First-principles data

1. Hg2ZnSeTe2 (space group Cm), (010) surface, 6.6 Å film: PET-OMat-S+D3(BJ) (machine-learned potential) surface energy 0.35 J/m²
2. CrPdP (space group P-62m): rev-vdW-DF2+SOC net moment 1.00 μB per atom